First-principles data

Compound & Space group & Method & Theoretical electronic band gap [eV] \\
\hline
Sc2RuZn4 & P4/nmm & HISS & 0.00 \\